Calculated properties

| compound | space group | functional | bulk modulus [GPa] |
|---|---|---|---|
| sodium calcium lutetium hydride NaCaLuH6 | P-6, #174 | GGA-PBEsol | 53 |